First-principles data

Task: estimate the HSEsol result for F in an interstitial position paired with Si-site Mg (F(i)–Mg(Si)) in 4H-SiC (lowest formation energy configuration for each q) (remark: the spin is unsure; not checked against measurements).
Answer: transition level ε(+1/0) measured from the VBM 0.52 eV, ∂(ε(+1/0) − E_VBM)/∂P 1 meV/GPa and pressure coefficient of the (+1/0) transition level relative to the conduction band, as depth below the CBM 1 meV/GPa

Task: estimate the DD-RSH-CAM result for Ru in an interstitial position (Ru(i)) in orthorhombic ordered Mg0.5Zn0.5O [#26] (alloy with an ordered atomic arrangement) (remark: a lower state may be missing; less sure for a partly filled d or f shell; a charge may not be stable; an unsure finite-size correction; the host's gap may be too wide; this method missed its lab check).
Answer: transition level ε(+5/+4) measured from the VBM 0.21 eV and transition level ε(+5/+4) measured down from the CBM 5.52 eV

Q: What does DD-PBE0 on r2SCAN geometries give for interstitial Mo in amorphous Y2O3 (averaged over the lowest-energy site in each cell) (remark: not checked against measurements; a learned potential made the glass; an electronic state is unsure)?
A: The transition level ε(+3/+2) measured from the VBM is 4.09 eV and the transition level ε(+2/+1) measured from the VBM is 4.15 eV.

Task: estimate the HSE06 result for Al-site Cd (Cd(Al)) in cubic ordered In0.25Al0.75As [#215] (alloy with an ordered atomic arrangement) (remark: a less sure level; not checked against measurements).
Answer: transition level ε(0/-1) measured from the VBM 0.31 eV and transition level ε(0/-1) measured down from the CBM 1.84 eV